Calculated properties

solid Y(C5H5)3, molecules joined by long bonds, space group P21/c, 8 formula units per primitive cell, hypothetical packing copied from the Ho analogue
functional: rev-vdW-DF2
mean Y–C bond distance: 2.717 Å
min. intermol. C-H dist.: 2.45 Å
shortest H···H contact between neighboring molecules: 2.07 Å
shortest C···C contact between neighboring molecules: 3.23 Å
min. intermol. Y-C dist.: 2.93 Å

gas-phase reaction Si3H8 + NH3 → SiH2(SiH3)(NH2) + SiH4
functional: CCSD(T)//PBE0-D3(BJ)
remark: not checked against measurements; the barrier from the reactants' complex may be much higher
single-step enthalpy barrier at 298 K from separated reactants: 159.8 kJ mol⁻¹

amorphous HfO2 surface with an OH density of 6.7 nm⁻², reaction O-H* + MoCl5 → O-MoCl4* + HCl at a full inhibitor layer of acetic acid (bound by AcOH + OH* → C2H3O2* + H2O; 6.7 per nm²), less one molecule per cell,, supercell area 1.19 nm², p_gas = 10 Pa
functional: transition-state theory on r2SCAN+rVV10
remark: not checked against measurements; a surface atom is drawn up, over an unknown barrier; from a constrained structure, not a true saddle; one patch of a glass that a learned potential made; other bonds change too; with estimated vibrations
decadic logarithm of the reverse reaction rate constant, k in s⁻¹, at 400 °C: -9.2

Mo((CH3)3CN)(N(CH3)2) adsorbed on Si-terminated hexagonal MoSi2(10-11)
functional: rev-vdW-DF2
net QTAIM charge on the adsorbate: -1.37 e
change in work function due to adsorption of one adsorbate per 1.07 nm²: -1.75 eV
highest harmonic wavenumber of the adsorbate: 3016 cm-1

surface-chlorinated rutile-type TiO2(110) with Cl areal densities of 2.6 nm⁻² (terminal) and 2.6 nm⁻² (bridging), etch step *TiCl + *O + HF(g) + HF(g) → *TiCl-F + *O-H + HF(g) (HF splitting its H-F bond over TiCl and O, with a second HF as the proton's relay), 1.15 nm² surface cell
functional: HSE06-D3(BJ)//r2SCAN+rVV10
remark: not checked against measurements; includes the strain of a crowded layer; sensitive to the slab's thickness
coadsorption energy of the two molecules before reaction (negative = bound): -1.27 eV

a-InGaZnO4 at a low density of 4.75 g/cm³, O atom (bonded to 2 In and 1 Ga; 2.90 Å from the defect) at an O vacancy holding one H (charge -1; as H on metal; the missing O was bonded to 2 In and 1 Ga; nearest metals Ga at 1.8 Å, In at 2.2 Å, Zn at 2.7 Å, Ga at 3.0 Å and In at 3.2 Å)
functional: r2SCAN meta-GGA
remark: not checked against measurements; a learned potential made the glass; it may ionize in a larger cell; metals trap two of the electrons, and in HSE06 such forms are almost never as stable as charge +1; without the cell's charged background, about 0.2 eV higher per unit of positive charge; with the core hole its sign may differ
O 1s binding energy shift without final-state effects, relative to the O average in the defect-free film: -0.27 eV
change in the atom's initial-state O 1s binding energy on introducing the defect: 0.20 eV

isolated Ru adatom at the A-type step (square microfacet) of Ru(0001), with every third edge site occupied by Sb
functional: RPBE
remark: the same calculation in r2SCAN+rVV10 missed its lab check on barriers; the adatom is metastable, as it's lower once it enters or rearranges the surface; functionals disagree on its spin; the added element's arrangement is assumed
E_d on the upper terrace (hop mechanism): 0.688 eV
diffusion barrier for hopping along the lower step edge: 1.414 eV
step-descent barrier by hopping, from the upper step edge: 0.801 eV
Ehrlich–Schwöbel barrier via hopping (saddle-point energy at the step minus that on the terrace): 0.376 eV
exchange barrier for interlayer transport down the step, measured from the upper-edge site: 0.393 eV
Schwoebel barrier for exchange at the step edge (descent saddle less terrace saddle): -0.032 eV

4H-polytype SiC, (0001) surface with bilayer steps, remaining dangling bonds terminated by H, reaction SiCl2(g) → SiCl2* (addition to dangling bonds; the Si atom bridges the two sites) at an atom of a step's edge and the lower terrace's nearest (bare C and bare Si), 2.62 nm² surface cell
functional: r2SCAN+rVV10
remark: not checked against measurements
reaction energy with the separated reactants as the zero of energy, to the product: -3.94 eV

F on O's site in amorphous In-Ga-Zn oxide (In:Ga:Zn = 1:3:6), at an O site originally bonded to Ga at 1.87 Å, Ga at 1.95 Å, Zn at 1.99 Å, Zn at 2.33 Å, Fermi level at the conduction band minimum, against ½F2 and ½O2
functional: HISS
remark: a learned potential made the glass; not checked against measurements; one site in one model
E^f (q = +1): 0.08 eV
E^f (q = -1): 0.43 eV

fourth intermediate in the aqueous cleavage of the Si-O bond of Si(NH2)3-OSiH3 (a cluster model of silicon oxynitride) by water (helped by H3PO4), 3 further explicit waters, etchant at 1 mol/L, associative path; at this point: adduct
functional: B3LYP-D4/C-PCM
Si(central)–O(leaving) bond length: 1.630 Å

bond-switching model of amorphous SiO2 at normal density, one NH3 molecule, at the saddle point of the hop through one cell's limiting aperture, a ring window of 7 Si and 7 O atoms, centered 1.94 Å from the closest atom of the undeformed glass, nearest contact H–O 1.79 Å
functional: r2SCAN+rVV10
remark: the glass is a bond-switching model
7th highest harmonic eigenfrequency of the guest with the glass immobilised: 870 cm-1
8th highest harmonic eigenfrequency of the guest with the glass immobilised: 750 cm-1
9th highest harmonic eigenfrequency of the guest with the glass immobilised: 490 cm-1
10th highest harmonic eigenfrequency of the guest with the glass immobilised: 370 cm-1
11th highest harmonic eigenfrequency of the guest with the glass immobilised: 230 cm-1

aqueous conversion of [Zn(C8H4O4)(H2O)5] (octahedral, singlet, ligand bound by 1 carboxyl O) to [Zn(C8H4O4)(H2O)4] (trigonal bipyramidal, singlet, ligand bound by 1 carboxyl O), balanced by liquid water; ligand, in any protonation state: phthalate
functional: ωB97M-V/SMD//B3LYP-D4 with no outer waters
remark: not checked against measurements
standard Gibbs energy change (ΔG°, 25 °C): 11.7 kJ mol⁻¹

Sn-substituted InGaZnO4 (R3m, 11.1% of the Ga sublattice, 1.4×10²¹ cm⁻³), Ga and Zn on separate crystal planes, periodically arranged neutral dopants, cell fixed to the undoped r2SCAN one, spin-orbit interaction omitted
functional: r2SCAN meta-GGA
remark: not checked against measurements
host-core-aligned shift of the valence band maximum (VBM) with doping: -0.037 eV
spectral weight retained by the valence band edge: 97 %
Sn character of the VBM: 0.1 %
host-core-aligned shift of the conduction band minimum (CBM) with doping: -0.184 eV
unfolded spectral weight of the conduction band minimum: 98 %
Sn contribution to the conduction band minimum: 4.9 %

iPr-amd adsorbed on Al-terminated θ-CuAl2(001), iPr-amd: N,N'-diisopropylacetamidinate
functional: RPBE//rev-vdW-DF2
remark: the same calculation in rev-vdW-DF2 missed its lab check
energy of formation from CH4(g), NH3(g) and H2(g): 7.70 eV

bare GaN(10-10), etch step *Ga + *NH2 + HCl(g) → *Ga-Cl + NH3(g) (HCl turning NH2 into NH3; once the site has reacted with 2 HCl), 0.99 nm² cell
functional: rev-vdW-DF2//r2SCAN+rVV10
remark: not checked against measurements
energy of the separated products relative to the separated reactants: 0.13 eV

fluorine at the Σ7 (321)[-111] symmetric tilt grain boundary in body-centered cubic molybdenum, 0.93 nm² per solute atom
functional: r2SCAN meta-GGA
remark: only its sign was checked against measurements
effect of solute on work of separation, per solute atom, Rice-Wang (positive = cohesion-enhancing, negative = embrittling), without solute rearrangement to other surface sites: -3.26 eV
change in work of separation per area, solute retained at the site exposed by cleavage: -0.56 J m⁻²

a single Ru adatom on Ta(110) with Au in a quarter of its top layer
functional: RPBE
remark: the same calculation in r2SCAN+rVV10 missed its lab check on metal adatoms; the added element's arrangement is assumed
energy of adsorption from the free atom (negative for stable adsorption): -5.819 eV

gas-phase dissociative electron attachment e⁻ + YCl2(SMe) → YCl(SMe)⁻ + Cl
functional: B2GP-PLYP-D3(BJ)//ωB97X-D3(BJ)
remark: not checked against measurements
0 K thermochemical limit for the reaction: 3.99 eV

wurtzite AlN co-doped with Mg (16.7% of cation sites) and Hf (16.7% of cation sites), (0001) film, equibiaxial strain 0%, one SQS realization (Al32Mg8Hf8N48), single polarization domain
functional: r2SCAN meta-GGA
remark: not checked against measurements
e33 piezoelectric coefficient: 2.28 C/m2
e31 piezoelectric coefficient: -0.65 C/m2
e15 piezoelectric coefficient: -0.27 C/m2
effective e31 of a clamped film: -1.81 C/m2

free-standing ZrO2(111) (cubic P-43m parent phase, thickness of 4 cation layers), bare surfaces, constrained to its original symmetry
functional: HSE06 on r2SCAN+rVV10 geometries
remark: not checked against measurements; keeps its phase only while its symmetry is held; the k-mesh can miss a band edge
ionization potential (IP) at the face with the higher vacuum level: 7.73 eV
IE (lower-E_vac face): 7.67 eV
electron affinity referenced to the higher of the slab's two vacuum levels: 2.43 eV
electron affinity χ at the face with the lower vacuum level: 2.38 eV
calculated energy gap (counting any surface states): 5.29 eV

formation of CH3* and OH* from CH3OH* on rhodium (111) precovered with CO at an areal density of 9.9 × 10¹⁴ cm⁻², surface cell area 1.01 nm²
functional: harmonic transition-state theory on rev-vdW-DF2
remark: this method missed its lab check on clean surfaces' barriers; the barrier may be too high, as the path starts above the reactants' lowest state
log10 k_f(200 °C) in s⁻¹: -8.1
log10 k_f(300 °C) in s⁻¹: -4.3
log10 k_f(400 °C) in s⁻¹: -1.7
base-10 logarithm of the per-site reverse rate constant in s⁻¹ at 300 °C and unit coverages: 0.9
log10 of the probability of reaction per impinging gas molecule at 300 °C, provided the layer does not block it: -15.6

gas-phase dissociative electron attachment e⁻ + AsMe2(iPr) → AsMe(iPr) + CH3⁻
functional: PBE0-D3(BJ)//ωB97X-D3(BJ)
remark: not checked against measurements
0 K thermochemical limit for the reaction: 2.79 eV

W substituting for Si at the (011) twin boundary in C54 TiSi2, substituting for Si 1.1 Å from the boundary plane, one solute atom per 1.13 nm², with a the shortest axis and c the longest
functional: r2SCAN meta-GGA
remark: not checked against measurements
impurity segregation energy with respect to a substitutional lattice site in bulk TiSi2 (negative if bound): -0.32 eV

CH2NH2_ads → CHNH2_ads + H_ads step on the Ru/Si-terminated surface of CsCl-type RuSi(110)
functional: r2SCAN+rVV10//rev-vdW-DF2
remark: not checked against measurements
reaction energy with each species adsorbed separately: 0.34 eV

Hg2Ca [P6/mmm]
functional: r2SCAN meta-GGA
a-axis lattice constant: 4.939 Å
length of lattice vector c: 3.581 Å
measured: a = 4.887, c = 3.573 Å (AlB2 type)

breakdown of surface-bound Al(N(CH3)2)F2 into AlF2 and N(CH3)2 adsorbates on the aluminum-terminated (110) face of γ-phase TiAl
functional: optB88-vdW//rev-vdW-DF2
remark: the same calculation in rev-vdW-DF2 missed its lab check
reaction barrier measured from the adsorbed reactant: 0.99 eV
transition-state level on the energy profile, with the gas-phase reactant as zero: -1.57 eV

bare TiN(100), reaction [C2H3O2]* + TiCl4 → Cl* + [C2H3O2]TiCl3* at a full inhibitor layer of acetic acid (bound by AcOH → C2H3O2* + ½ H2; 5.6 per nm²), 1.78 nm² cell
functional: r2SCAN+rVV10
remark: an unconfirmed saddle
q_B(reacting O, TS) from Bader charge analysis: -1.24 e
q_B(reacting Cl, TS) from Bader charge analysis: -0.68 e

HfBr2 adsorbed on Hf/N-terminated HfN(100)
functional: r2SCAN+rVV10//rev-vdW-DF2
remark: the same calculation in rev-vdW-DF2 missed its lab check
formation energy referenced to solid Hf and gas-phase HBr and H2: -4.79 eV

the second intermediate in the aqueous cleavage of the In-O bond of In(OH)2(H2O)-OZn(OH)(H2O)2 (a cluster model of an oxide of In, Ga, Zn or Sn, such as IGZO or ITO) by HCl, 3 further explicit waters, etchant at 1 mol/L, its parts already together, a path on which the metal first binds the new group; at this point: with the bond whole and a new group other than water on the metal
functional: B3LYP-D4/C-PCM
In(central)–O(leaving) bond length: 2.500 Å
length of the new In-Cl bond: 2.479 Å
new bond–leaving group bond angle: 176 °

NaCl-type scandium antimonide
functional: GGA-PBEsol
remark: without dispersion, so weakly bound layers or chains may lie too far apart
a-axis lattice constant: 5.804 Å
measured: a = 5.86 Å (rock-salt)

As_Ti in Al3Ti(110) (Al-terminated, site depth 4.0 Å), relaxed As position: off-site
functional: r2SCAN+rVV10 on rescaled rev-vdW-DF2 geometries
remark: the same calculation in rev-vdW-DF2 missed its lab check on pure metals
substitution energy E_sub with AsH3 gas minus 3/2 H2 as the As reservoir and solid Ti as the Ti reservoir: 1.44 eV

TiN(111)/orthorhombic Hf0.5Zr0.5O2/TiN(111) stack, N atom (bonded to 3 Ti at 2.10 to 2.15 Å and 2 Zr at 2.15 to 2.19 Å; 3.6 Å from the defect's centre; 1.3 Å outside the electrode's outer plane that the polarization points towards) at Al on Ti's site (in the electrode's outer plane that the polarization points towards) in a stack
functional: LAK ΔSCF on r2SCAN geometries
remark: atoms' shifts narrowly missed their lab check; one small model of the interface; includes a wider rearrangement of the stack; atoms move off their sites; the stack's own moments are left out
binding energy of the nitrogen 1s core level from the Fermi energy, calibrated using one experimental line: 397.00 eV
N 1s core-level shift relative to the mean binding energy inside the defect-free electrode: 0.01 eV